Simulation summary

Formula & Space group & Case & Theory & Result \\
\hline
Ni2Fe5 & C2/m & (100) surface plane, 8.2 Å film & GGA-PBEsol & mean nearest-neighbour distance 2.390 Å; slab thickness d between the centres of the outermost atoms 7.200 Å; shortest interatomic distance d_min 2.336 Å \\
Ag3Pd & Pnnm & (100) surface plane, 7.5 Å film & GGA-PBE & mean nearest-neighbour distance 2.828 Å; slab thickness d between the centres of the outermost atoms 6.362 Å; shortest interatomic distance d_min 2.800 Å \\
Y2OTe2 & P-6m2 & (11-20) surface plane, 4.0 Å film & GGA-PBE & mean nearest-neighbour distance 2.605 Å; slab thickness d between the centres of the outermost atoms 2.590 Å; shortest interatomic distance d_min 2.022 Å \\
Ga2Sc2Li & P4/mbm & (100) surface plane, 13.7 Å film & GGA-PBE & mean nearest-neighbour distance 2.724 Å; slab thickness d between the centres of the outermost atoms 12.41 Å; shortest interatomic distance d_min 2.657 Å \\
delafossite CoPdO2 & R-3m & (11-20) surface plane, 4.3 Å film & GGA-PBE & mean nearest-neighbour distance 1.882 Å; slab thickness d between the centres of the outermost atoms 2.804 Å; shortest interatomic distance d_min 1.833 Å \\
molybdenum mononitride (MoN) & P6_3/mmc & (11-20) surface plane, 5.6 Å film & LDA & mean nearest-neighbour distance 2.058 Å; slab thickness d between the centres of the outermost atoms 4.050 Å; shortest interatomic distance d_min 2.042 Å \\
2H-gallium arsenide & - & (10-10) surface plane, 6.9 Å film & GGA-PBEsol & mean nearest-neighbour distance 2.421 Å; slab thickness d between the centres of the outermost atoms 5.192 Å; shortest interatomic distance d_min 2.384 Å \\
hcp Y & P63/mmc & (10-10) surface, 6.2 Å film & GGA-PBEsol & mean nearest-neighbour distance 3.345 Å; slab thickness d between the centres of the outermost atoms 3.997 Å; shortest interatomic distance d_min 3.299 Å \\
RhSn & P213 & (001) surface, 5.1 Å film & GGA-PBEsol & mean nearest-neighbour distance 2.629 Å; slab thickness d between the centres of the outermost atoms 3.439 Å; shortest interatomic distance d_min 2.591 Å \\
Ti2STeSe2 & - & sheet & LDA & mean nearest-neighbour distance 2.491 Å; height difference Δz between the highest and lowest atoms 3.734 Å; cell length a 6.905 Å; b 11.72 Å; avg. distance from Se to its 3 NNs 2.517 Å; avg. distance from Te to its 3 NNs 2.717 Å \\
Ge2STe & Cm & (010) surface plane, 4.0 Å film & GGA-PBEsol & mean nearest-neighbour distance 2.522 Å; slab thickness d between the centres of the outermost atoms 2.219 Å; shortest interatomic distance d_min 2.421 Å \\
o-silicon diphosphide & Pbam & two-dimensional crystal, 1 layer & r2SCAN+D3(BJ) & mean nearest-neighbour distance 2.240 Å; height difference Δz between the highest and lowest atoms 5.548 Å; cell length a 3.432 Å; b 10.06 Å \\
GaPd2Sb & Pmn2_1 & (100) surface plane, 5.6 Å film & GGA-PBEsol & mean nearest-neighbour distance 2.525 Å; slab thickness d between the centres of the outermost atoms 3.943 Å; shortest interatomic distance d_min 2.474 Å \\
InAl2P3 & I-4m2 & (100) surface, 5.9 Å film & GGA-PBEsol & mean nearest-neighbour distance 2.390 Å; slab thickness d between the centres of the outermost atoms 4.511 Å; shortest interatomic distance d_min 2.344 Å \\
cadmium oxide (CdO) & - & slab cut parallel to the (110) plane, about 8 Å thick, with Mg for the outermost Cd & GGA-PBEsol & mean nearest-neighbour distance 2.159 Å; height difference Δz between the highest and lowest atoms 6.348 Å; distance from a substituted site to the nearest host atom in the film 2.021 Å \\
Ge3Si3C2 & P3m1 & (11-20) surface plane, 8.4 Å film & GGA-PBEsol & mean nearest-neighbour distance 2.064 Å; slab thickness d between the centres of the outermost atoms 8.125 Å; shortest interatomic distance d_min 1.828 Å \\